Computed values

A surface Al atom (bonded to 3 O, and to Cl of the adsorbate; 0.4 Å above the adsorbate-free surface's top heavy atom; Al-O 1.72 to 1.75 Å, Al-adsorbate Cl 2.28 Å; one of 3 alike) beside the adsorbed product of the step SiCl3* → SiCl2* + Cl* (earlier: Si2Cl6 dissociates at its bond to SiCl3; SiCl3 = trichlorosilyl) on clean (0001) face of Al$_2$O$_3$ in the alpha phase (0.73 nm⁻² coverage) was studied in r²SCAN ΔSCF on r²SCAN+rVV10 geometries (remark: its lab check passed, but had no case like this; the product may have lower forms), where its ΔBE(Al 2p3/2) vs. the substrate peak equals -0.25 eV, its initial-state term of ΔE$_B$(Al 2p3/2) relative to the substrate line equals -0.46 eV and its final-state (screening) contribution to the Al 2p3/2 binding energy shift from the substrate line equals 0.21 eV.